Calculated properties

ScRh2Pt (P4/mmm) / HSE06 / computed band gap 0.00 eV
SrMg$_5$Bi$_4$ (P-3m1, no. 164) / PBEsol (remark: without LO-TO splitting) / highest zone-center phonon frequency 231 cm-1
Mg$_2$Zn$_3$CdS$_2$Se$_4$ (P1, no. 1), biaxial ε$_∥$ = -1.5%, (100) plane / r²SCAN (remark: without LO-TO splitting) / highest zone-center phonon frequency 362 cm-1
La4NiPt3Si4 (C2), at 1.5 GPa / r2SCAN+rVV10+SOC / density of states within about 0.4 eV of the Fermi level 0.636 states/eV per atom
L11-ordered AuCu / LAK / computed band gap 0.00 eV
La$_3$FeGe (P4mm, no. 99) / N12 (remark: without LO-TO splitting) / highest zone-center phonon frequency 139 cm-1
TaRuN$_2$ (Pmm2, no. 25) / optPBE-vdW / volume 11.3 Å³/atom
Hf3ZrBi2P2 (P3m1) / PBEsol / elastic constant C33 196.9 GPa / elastic constant C44 110.7 GPa / Poisson's ratio (Hill average) 0.261 / longitudinal speed of sound in a polycrystal 4.395 km/s / transverse speed of sound in a polycrystal 2.501 km/s / elastic Debye temperature 300.5 K
Ag2ZnTiS2Te2 (Fmm2, orthorhombic) / PBEsol / lowest optical phonon at the zone centre (negative if imaginary) 22.17 cm⁻¹
Y$_2$ZrAs$_3$ (I4/mmm, no. 139) / HISS / volume 22.7 Å³/atom
Co$_3$Ag$_2$Ni$_3$ (P3m1, no. 156) / PET-OMat-S (machine-learned potential) / bulk modulus 156 GPa
BiScSeTe$_2$ (R-3m, no. 166) / optB88-vdW (remark: doubtful: it includes the strain energy of another functional's geometry) / formation energy -0.84 eV/atom